According to DFT (r2SCAN), ceria (CeO2) (Fm-3m) has an E_form of -3.72 eV/atom. When it is measured, the formation enthalpy is -260.2 kcal/mol, or -3.761 eV/atom (fluorite, 298 K).